According to r2SCAN+rVV10, ZnInGaTe₄ (I4̄) has a highest phonon frequency ω_max of 217 1/cm, a highest longitudinal-optic mode frequency at the Brillouin zone centre of 217 1/cm, an average phonon wavenumber of 120 1/cm, a Θ_D from the first moment of the phonon DOS of 231 K, a maximum phonon gap width Δω_max of 17 1/cm and a ZPE of 22.3 meV atom⁻¹.

At the r2SCAN+rVV10 level, CuC₄ONH₇Cl (C2/m) shows a highest phonon frequency ω_max of 3145 1/cm, an average phonon wavenumber of 1101 1/cm, a Θ_D from the first moment of the phonon DOS of 2111 K, a maximum phonon gap width Δω_max of 860 1/cm, a ZPE of 204.7 meV atom⁻¹ and a specific heat at constant volume at 298 K of 0.864 J/g·K.

At the DFT-r2SCAN level, fergusonite LuTaO₄ (C2/c) shows a highest phonon frequency ω_max of 843 1/cm, a highest longitudinal-optic mode frequency at the Brillouin zone centre of 832 1/cm, an average phonon wavenumber of 363 1/cm, a Θ_D from the first moment of the phonon DOS of 695 K, a maximum phonon gap width Δω_max of 0 1/cm and a ZPE of 67.4 meV atom⁻¹.

At the r2SCAN+U level, Al₄VO₇ (Cmcm) shows a highest phonon frequency ω_max of 956 1/cm, a highest longitudinal-optic mode frequency at the Brillouin zone centre of 956 1/cm, an average phonon wavenumber of 472 1/cm, a Θ_D from the first moment of the phonon DOS of 906 K, a maximum phonon gap width Δω_max of 0 1/cm and a ZPE of 87.8 meV atom⁻¹.

At the DFT-r2SCAN level, 2H delafossite AgAlO₂ shows a highest phonon frequency ω_max of 820 1/cm, a highest longitudinal-optic mode frequency at the Brillouin zone centre of 820 1/cm, an average phonon wavenumber of 391 1/cm, a Θ_D from the first moment of the phonon DOS of 750 K, a maximum phonon gap width Δω_max of 0 1/cm and a ZPE of 72.7 meV atom⁻¹.

According to DFT-r2SCAN, Zn2In2F7 (C2/m) (remark: has imaginary modes; may be too low, without LO-TO splitting) has a highest phonon frequency ω_max of 438 1/cm.

According to r2SCAN+rVV10, CuMn₂InSe₄ (I4̄2m) has a highest phonon frequency ω_max of 244 1/cm, a highest longitudinal-optic mode frequency at the Brillouin zone centre of 244 1/cm, an average phonon wavenumber of 146 1/cm, a Θ_D from the first moment of the phonon DOS of 280 K, a maximum phonon gap width Δω_max of 12 1/cm and a ZPE of 27.2 meV atom⁻¹.

At the r2SCAN+rVV10 level, C2H3O7PU (P21/c) shows a highest phonon frequency ω_max of 3101 1/cm, a highest longitudinal-optic mode frequency at the Brillouin zone centre of 3101 1/cm, an average phonon wavenumber of 773 1/cm, a Θ_D from the first moment of the phonon DOS of 1483 K, a maximum phonon gap width Δω_max of 1145 1/cm and a ZPE of 143.8 meV atom⁻¹.

According to DFT-r2SCAN, Ca₃In₂Si₃O₁₂ garnet has a highest phonon frequency ω_max of 986 1/cm, an average phonon wavenumber of 429 1/cm, a Θ_D from the first moment of the phonon DOS of 822 K, a maximum phonon gap width Δω_max of 200 1/cm, a ZPE of 79.7 meV atom⁻¹ and a specific heat at constant volume at 298 K of 0.559 J/g·K.

At the DFT-r2SCAN level, brannerite-type MgV₂O₆ shows a highest phonon frequency ω_max of 1014 1/cm, a highest longitudinal-optic mode frequency at the Brillouin zone centre of 1014 1/cm, an average phonon wavenumber of 416 1/cm, a Θ_D from the first moment of the phonon DOS of 798 K, a maximum phonon gap width Δω_max of 0 1/cm and a ZPE of 77.4 meV atom⁻¹.

At the DFT-r2SCAN level, TmPtSb (F-43m) (remark: may be too low, without LO-TO splitting) shows a highest phonon frequency ω_max of 176 1/cm.

According to r2SCAN+rVV10, ScNbS₄ (C2/m) (remark: has imaginary modes; may be too low, without LO-TO splitting) has a highest phonon frequency ω_max of 377 1/cm.

At the DFT-r2SCAN level, open-framework Si (Si24) (Cmcm) shows a highest phonon frequency ω_max of 529 1/cm, an average phonon wavenumber of 333 1/cm, a Θ_D from the first moment of the phonon DOS of 640 K, a maximum phonon gap width Δω_max of 0 1/cm, a ZPE of 62.0 meV atom⁻¹ and a specific heat at constant volume at 298 K of 0.704 J/g·K. Experimentally, Si (diamond, Fd-3m) has a Debye temperature of 650 K.

At the DFT-r2SCAN level, In7GaO12 (C2/c) shows a highest phonon frequency ω_max of 639 1/cm, an average phonon wavenumber of 333 1/cm, a Θ_D from the first moment of the phonon DOS of 639 K, a maximum phonon gap width Δω_max of 0 1/cm, a ZPE of 61.9 meV atom⁻¹ and a specific heat at constant volume at 298 K of 0.370 J/g·K.

At the r2SCAN+rVV10 level, Sr₅N₂Se₂ (C2/m) shows a highest phonon frequency ω_max of 431 1/cm, a highest longitudinal-optic mode frequency at the Brillouin zone centre of 424 1/cm, an average phonon wavenumber of 165 1/cm, a Θ_D from the first moment of the phonon DOS of 316 K, a maximum phonon gap width Δω_max of 32 1/cm and a ZPE of 30.6 meV atom⁻¹.

According to DFT-r2SCAN, Ba2InOsO6 (Fm-3m) has a highest phonon frequency ω_max of 792 1/cm, an average phonon wavenumber of 286 1/cm, a Θ_D from the first moment of the phonon DOS of 549 K, a maximum phonon gap width Δω_max of 100 1/cm, a ZPE of 53.2 meV atom⁻¹ and a specific heat at constant volume at 298 K of 0.306 J/g·K.